First-principles data

We ran SevenNet-l3i5 (machine-learned potential) on the (010) surface of GeSiC (Cm) (6.6 Å film) and found that its surface energy is 0.8 J/m². When the (11-20) surface of AuSn2Bi (R3m) (4.3 Å film) is calculated with r2SCAN, the surface energy is 0.4 J/m². When Ti₃RhCo₅Ir₃ (P2/m) is calculated with LDA, the density of states within about 0.4 eV of the Fermi level is 1.154 states/eV per atom. When La₂PtGa(010) surface (P2₁/m) (13.0 Å slab) is calculated with SG4, the work function is 3.0 eV. We ran PBEsol on a substitutional Sb impurity at the Sn site in SrMgAlSn₂ (I4̄m2) (substituted fraction x = 1/10) and found that its substitution energy is -0.2 eV. We ran HSE06 on AgSb₃Te₄ (I4/mmm) and found that its density of states within about 0.4 eV of the Fermi level is 0.377 states/eV per atom. We ran SG4 on the (110) surface of Ac2Cu2O5 (C2/m) (7.8 Å film) and found that its electron affinity is 2.6 eV. We ran MS-PBEl on a substitutional Ti impurity at the Bi site in LuBiO₃ (Pnma) (doped with 25% titanium) and found that its net spin moment of the cell is 1 μB and its largest spin moment on one atom is 0.356 μB. When a substitutional Ru impurity at the Zn site in orthorhombic ZnSiN₂ (doped with 25% ruthenium) is calculated with HSE06, the computed gap between filled and empty levels is 0.821 eV, the net spin moment of the cell is 2 μB and the largest spin moment on one atom is 1.283 μB. When ZnPb₂SnSe₂S₂ (P2₁/m) is calculated with AM05, the hole mass (harmonic mean over directions) is 0.186 m_e. When Fe₂Al(100) surface (I4/mmm) (5.7 Å slab) is calculated with PBEsol, the density of states within about 0.2 eV of the Fermi level is 0.755 states/eV per atom, the spin polarisation near the Fermi level is -33.67 % and the largest spin moment on one atom is 2.642 μB. We ran r2SCAN+rVV10 on Ba3Mn2WO9 (P-3m1) and found that its largest spin moment on one atom is 3.564 μB.